Simulation summary

- α-cristobalite SiO2(101) with 4.9 single silanols per nm², gain peak (mostly the O-H stretch of hydrogen-bonded OH bonded to Si) in the infrared difference spectrum (after less before, reacting groups only, field normal to the surface, 20 cm-1 line width) of the step B-O-H* + HfCl4 → B-O-HfCl3* + HCl (earlier: BCl3 binds at O-H and loses Cl as HCl, then H2O replaces the grafted group's Cl with OH, releasing HCl (twice)), 1.6 nm² cell: r2SCAN+rVV10 (remark: not checked against measurements; the product may have lower forms) integrated absorption intensity A gained per cell, as for one IR line of equal height 210 km/mol
- amorphous Ga2O3, Ga atom (bonded to 5 O at 1.89 to 2.02 Å) (the lower in coupling of 2 such), defect-free, quenched sample 5: r2SCAN with semicore states (remark: such values missed their lab check; a learned potential made the glass) NQCC C_Q for Ga-71 -8.6 MHz
- hydroxylated monoclinic ZrO2(-111), with 4.5 bridging OH per nm², surface Zr atom (bonded to 6 O, and to C of the adsorbate; 1.6 Å below the adsorbate-free surface's top heavy atom) beside intact adsorbed pyrrole, coverage 0.75 per nm²: r2SCAN ΔSCF on r2SCAN+rVV10 geometries (remark: its lab check passed, but had no case like this; less sure for a transition metal in a compound) Zr 3d5/2 relative binding energy (substrate line set to zero) -0.23 eV, initial-state contribution to the substrate-referenced zirconium 3d5/2 binding-energy shift -0.27 eV, final-state term of ΔEB(Zr 3d5/2) relative to the substrate peak 0.04 eV
- cubic calcium fluoride (CaF2) (Fm-3m, No. 225), (F_i–Na_Ca) defect complex, net charge 0 e: r2SCAN meta-GGA net Bader charge of one fluorine atom located 3.2 Å from the centre of the defect -0.84 e, net Bader charge of one calcium atom located 3.4 Å from the centre of the defect 1.68 e, ⟨q_Bader⟩ over 2 Ca atoms at 3.6 Å from the defect centre 1.69 e, ⟨q_Bader⟩ over 2 F atoms at 3.8 Å from the defect centre -0.85 e, net Bader charge of one fluorine atom located 4.0 Å from the centre of the defect -0.85 e, net Bader charge of one fluorine atom located 4.1 Å from the centre of the defect -0.75 e
- the reaction RhH(CO)4* → RhH(CO)3* + CO* on Rh(111) precovered with 6.0 NH per nm², 1.01 nm² cell: r2SCAN+rVV10//rev-vdW-DF2 (remark: the same calculation in rev-vdW-DF2 missed its lab check on clean surfaces' barriers; a bond is so stretched that an adsorbate may be little more than its pieces; the layer rearranges into a higher form than its reference, and a lower one may exist; an adsorbed state may be short-lived; it may split as it lands; no saddle, as the path falls straight to the products; the slab's lower magnetic state isn't used) activation energy along the proposed path, from the adsorbed reactant 0.14 eV
- the aqueous equilibrium [Cu(H2O)6]²⁺ + C4H5NO4²⁻ ⇌ [Cu(C4H5NO4)(H2O)2] + 4 H2O, ligand, in any protonation state: L-aspartate: ωB97M-V/C-PCM//B3LYP-D4 with no outer waters (remark: the same calculation in ωB97M-V/SMD missed its lab check) log K for binding at 25 °C 28.7
- aqueous-phase Si–Si bond scission by water (aided by H3PO4) in the SiH2F-SiH3 cluster model of Si, 3 additional explicit water molecules, 1 M etchant, associative pathway, not the lowest path found: LC-ωPBE-D3(BJ)/SMD//B3LYP-D4 (remark: this method missed its lab check) Gibbs free energy barrier at 25 °C (largest rise from the reactants or any preceding minimum) 115.0 kJ/mol
- tetragonal copper dialuminide (CuAl2) (I4/mcm, No. 140), Ar on Al's site near Al on Cu's site: RPBE + defect scattering theory (remark: not checked against measurements) Tr(Δρ0)/(3c) (c → 0) 11.7 μΩ cm per at.%
- (0001)-oriented α-Al2O3 with a hydroxylated surface (15.3 bridging OH sites/nm²), band of the symmetric Al-O stretch of O bonded to three Al (mixed with the rock of CH3 bonded to Al; one mode per cell) at the reacting site after the step O-SiMe3* + AlMe3 → O-AlMe2* + SiMe4 (earlier: SiMe3(NMe2) binds at O-H and loses NMe2 as HNMe2), computational cell 1.4 nm² in area: r2SCAN+rVV10 (remark: not checked against measurements; the product may have lower forms; less sure, as it couples to atoms that were held) surface-normal component of the infrared intensity per cell 0.1 km/mol
- amorphous In-Ga oxide (In:Ga = 1:1), In atom (neighbours O at 2.02, 2.08, 2.23 and 2.24 Å; H at 1.79 Å; nearest metal Ga at 2.89 Å; 1.79 Å from the defect) at an O vacancy holding two H (charge +2; as one H on metal and a hydroxyl; the missing O was bonded to 3 In and 1 Ga; nearest metals In at 2.0 Å, In at 2.2 Å, Ga at 2.4 Å, In at 2.8 Å and In at 3.8 Å): HSE06 ΔSCF on r2SCAN geometries (remark: not checked against measurements; a learned potential made the glass; without the cell's charged background, about 0.2 eV higher per unit of positive charge) XPS chemical shift ΔEb of the In 3d level relative to its mean in the defect-free film 0.27 eV
- HCOOH* → HCO* + OH* on the Ir(111) surface with 1.2 (EtCp) nm⁻² preadsorbed, slab area 1.61 × 10⁻¹⁴ cm² per cell: harmonic transition-state theory on optB88-vdW//rev-vdW-DF2 (remark: the same calculation in rev-vdW-DF2 missed its lab check on clean surfaces' barriers; any barrier to entering the layer is left out) decadic logarithm of the reactive sticking coefficient at 300 °C in the absence of blocking by the layer -1.5
- magnesia (MgO), (Ti_Mg–Li_Mg) defect complex, spin-1/2 center with charge 0, near-Cs symmetry: HSE06 hybrid DFT combined contribution of all lithium atoms to the net spin magnetisation 0.00 electrons, combined contribution of all magnesium atoms to the net spin magnetisation 0.01 electrons, combined contribution of all oxygen atoms to the net spin magnetisation 0.10 electrons, combined contribution of all titanium atoms to the net spin magnetisation 0.89 electrons
- monoclinic HfO2 (P21/c), Pd on Hf's site, charge +2, spin 1, about C1 symmetry, nucleus: Hf with 7 O at 2.02 to 2.28 Å, 4.11 Å from the atom with the most spin: DD-PBE0 on HSE06 geometries local spin population from Voronoi analysis -0.011 electrons
- Ta_Mg-doped MgZnO2 (Pmc21) at 6.25% site fraction, 1.3×10²¹ Ta/cm³, ordered alloy, periodic array of neutral dopants, at the undoped r2SCAN lattice, site symmetry 1, no spin-orbit coupling: r2SCAN meta-GGA (remark: not checked against measurements; another form is close in energy, and other methods may prefer it) doped-to-undoped band velocity ratio at the Fermi surface, corrected for supercell band folding 0.78, fraction of spectral weight remaining in the unfolded band at the Fermi surface (FS) 75 %, relative Ta weight in the band's Fermi-surface states 16 %, Fermi-surface band character from the original atom on the dopant site, before substitution 0.6 %
- Si(100)-(2×1) with the dangling bond of every dimer atom saturated by one F, N atom (bonded to 3 Si of the surface) of reacted NF3 (split into N (on Si) and 3 × F (on Si)), adsorption density 0.85 nm⁻²: r2SCAN ΔSCF on r2SCAN+rVV10 geometries (remark: not checked against measurements; other products may be lower) nitrogen 1s core-electron binding energy shift (ΔCEBE) from N bonded to 3 F in gaseous NF3 -10.18 eV, initial-state N 1s chemical shift referenced to N bonded to 3 F atoms in the free NF3 molecule -6.05 eV, core-hole screening part of the N 1s CLS relative to N coordinated to 3 F in an isolated NF3 molecule -4.13 eV
- amorphous gallium zinc oxide with an atomic Ga:Zn ratio of 2:1, Ga atom (bonded to 4 O; 3.08 Å from the defect) at interstitial H (charge -1; as H on metal; nearest metals Ga at 1.6 Å, Ga at 2.7 Å, Zn at 3.0 Å, Zn at 3.0 Å and Ga at 3.1 Å): r2SCAN meta-GGA (remark: such values missed their lab check; a learned potential made the glass; usually not the lowest form at this charge) NQCC C_Q for Ga-71 -19.8 MHz, EFG asymmetry parameter η 0.12
- bare Cu(100), O atom (bonded to Mo, and to 2 Cu of the surface) of intact adsorbed MoO2Cl2, coverage 0.99 per nm²: PBEsol ΔSCF on r2SCAN+rVV10 geometries (remark: not checked against measurements; at best metastable, as a reacted form is lower) O 1s binding energy shift relative to O bonded to Mo in gas-phase MoO2Cl2 (work function of the adsorbate-free surface added) -3.04 eV
- 4H-silicon carbide (P63mc, No. 186), (F_i–Si_C) defect complex, quasi-cubic (k) C site, total magnetic moment 1 μB for q = +2 and 0 μB for q = +1, metastable configuration for q = +2: DD-r2SCAN (remark: one charge is never the lowest (negative U)) mass-weighted atomic displacement between the relaxed +2 and +1 charge states 1.28 amu^½ Å, largest atomic displacement between the +2 and +1 charge states 0.18 Å
- homogeneous gas reaction in which RuF5 and SiH2I2 swap ligands to yield RuF4I and SiH2FI: ωB97X-D3(BJ) transition-state entropy at 298 K and 1 bar (relative to the separated reactants, quartet path, step 3 of 3) -154.4 J/(mol K), zero-point contribution to the transition-state enthalpy (relative to the separated reactants, quartet path, step 3 of 3) 1.4 kJ/mol
- amorphous gallium zinc oxide with an atomic Ga:Zn ratio of 1:1, Zn atom (bonded to 4 O; to 5 O without the defect; 2.30 Å from the defect) at an O vacancy holding one H (charge +1; as H on metal; the missing O was bonded to 1 Ga and 2 Zn; nearest metals Zn at 2.0 Å, Ga at 2.1 Å, Zn at 2.3 Å, Ga at 2.9 Å and Ga at 3.2 Å): HSE06 on r2SCAN geometries (remark: such values missed their lab check; a learned potential made the glass) C_Q(⁶⁷Zn) 15.0 MHz
- Al-terminated NiAl(100) slab with one F atom substituted for Al in its uppermost atomic plane: rev-vdW-DF2 (remark: this method missed its lab check on pure metals; metastable, as the impurity lies over 1 eV lower away from the site) E_segr from a like site at 5.7 Å depth to this site (negative if exothermic) -1.92 eV
- hexagonal lanthana, C_O, M_tot = 1 μ_B at q = +1, M_tot = 2 μ_B at q = 0, metastable state at q = +1: DD-r2SCAN (remark: one charge is never the lowest (negative U); a lower electronic state was found; such values missed their lab check) luminescence band width at 0 K for capture of an electron by the defect with charge +1 0.43 eV
- rutile cell of 16 TiO2 formula units in which 1 Y and 1 P occupy Ti sites, minimum-energy configuration among those tried, relaxed to σ = 0, SG P1, ideal rutile axes a ≤ b, one domain, 0 K, constant strain: r2SCAN+rVV10 with PBEsol's Born charges and ε∞ (remark: this method missed its lab check; the rutile cell can't hold a distortion that may lower it; the cell is polar, so this may be a frozen ferroelectric's response; undoped rutile TiO2 comes out much too soft) smallest principal value of the zero-frequency dielectric tensor 104, principal static dielectric constant ε2 (ε1 ≤ ε2 ≤ ε3) 135, maximum principal static relative permittivity 223
- Mo3Si (Pm-3n), interstitial S, another low site, S next to 1 Si and 4 Mo, 1.33 Å from the nearest ideal Si site: r2SCAN meta-GGA (remark: rough, from a coarse k-mesh) relaxation volume 19.7 Å³
- transition structure for formation of SiH2F2 and SiH3F via gas-phase ligand exchange of SiHF3 with SiH4, S = 0 pathway: ωB97X-D3(BJ) breaking Si–F bond length 1.84 Å, Mayer bond order (MBO) of the Si–F bond being broken 0.58, breaking Si–H bond length 1.68 Å, Mayer bond order (MBO) of the Si–H bond being broken 0.46, r_Si–H (forming bond) 1.61 Å, Mayer bond order of the forming Si-H bond 0.51
- conversion of adsorbed CH3CH(CH3)OH to adsorbed CH3C(CH3)OH plus adsorbed hydrogen on Ru(0001) covered beforehand by 1.3 DMPD per nm², 1.59 nm² cell, dmpd: 2,4-dimethylpentadienyl: harmonic transition-state theory on r2SCAN+rVV10//rev-vdW-DF2 (remark: the same calculation in rev-vdW-DF2 missed its lab check on clean surfaces' barriers; may be too fast, as any rise to the separated fragments isn't counted) base-10 logarithm of the forward reaction rate constant in s⁻¹ at 200 °C 5.4, base-10 logarithm of the forward reaction rate constant in s⁻¹ at 300 °C 6.6, base-10 logarithm of the forward reaction rate constant in s⁻¹ at 400 °C 7.4
- reaction Ti(CH3)2Cp2* → Ti(cyclo[CCHCHCHCH])(CH3)2(Cp)* + H* on Si-terminated C54-TiSi2(111) precovered with 13.2 H per nm², slab area 1.82 × 10⁻¹⁴ cm² per cell: harmonic transition-state theory on r2SCAN+rVV10//rev-vdW-DF2 (remark: the same calculation in rev-vdW-DF2 missed its lab check on clean surfaces' barriers; the layer has a lower arrangement that the search missed; the surface itself rearranges; counts from the reactant's rearranged layer; the top may be too high, as its layer is in a higher form than the reactant's; the search may have missed a lower arrangement of the layer; may include a further rebuilding of the surface; may be too fast, as any rise to the separated fragments isn't counted) decadic logarithm of the reactive sticking coefficient at 300 °C in the absence of blocking by the layer -13.8
- amorphous Ga-Zn oxide (Ga:Zn = 1:2), Zn atom (bonded to 4 O; 2.86 Å from the defect) at interstitial H (charge +1; as a hydroxyl; nearest metals Ga at 2.2 Å, Ga at 2.4 Å, Zn at 2.5 Å, Zn at 2.7 Å and Zn at 2.9 Å): r2SCAN meta-GGA (remark: such values missed their lab check; a learned potential made the glass) C_Q(⁶⁷Zn) -27.8 MHz, EFG asymmetry parameter η 0.27
- 5-coordinate surface site on α-AlF3(01-12), reaction Al* + 3 F* + Hdmae(g) → Al vacancy + AlF2(dmae)(g) + HF(g) (dmae = 2-dimethylaminoethoxide) at a top Al atom (originally bonded to 5 F), periodic surface cell, 1.92 nm² in area: r2SCAN+rVV10 (remark: this method missed its lab check on which materials etch) overall reaction energy per atom removed 4.78 eV
- cubic scandia, Mg_Sc, Sc site in a shell of 6 O, mean radius 2.12 Å, charge states 0 and -1 with net moments of 1 μB and 0 μB respectively, the -1 state being metastable: HSE06 hybrid DFT (remark: the same atoms are lower as another defect; from an extrapolated curve; such values missed their lab check) lattice relaxation energy in charge state 0, starting from the relaxed structure of charge state -1 1.00 eV, Huang–Rhys factor on the q = 0 potential energy surface, starting from the q = -1 structure 21
- BN (F-43m), O on N's site next to a vacancy of B, charge -1, spin 1/2, about Cs symmetry, nucleus: N with 4 B at 1.56 to 1.59 Å, 2.44 Å from the atom with the most spin: HSE06 hybrid DFT ¹⁴N principal hyperfine coupling constant (smallest in magnitude) 4.83 MHz, ¹⁴N A-tensor eigenvalue of intermediate magnitude 4.91 MHz, ¹⁴N HFC tensor principal value of greatest magnitude 12.0 MHz, core spin-polarisation contribution to the ¹⁴N Fermi contact term -2.14 MHz
- amorphous oxide with a metal composition of In:Ga:Zn = 5:1:6, O atom (neighbours Zn at 1.90 Å (which has 4 O), In at 2.13 Å (6 O), In at 2.17 Å (6 O), In at 2.40 Å (6 O)), quenched structure 7, no defects, broadening of 1 eV, energy axis shifted so the ZnO peak matches experiment: r2SCAN with a full core hole (remark: not checked against measurements; a learned potential made the glass) peak absorption cross section at the oxygen K edge (1st peak out of 3) 1.04 Mb, absolute height of the 2nd of 3 peaks in the oxygen K-edge absorption spectrum 0.83 Mb, maximum cross-section of the 3rd of 3 peaks in the O K-edge absorption spectrum 0.33 Mb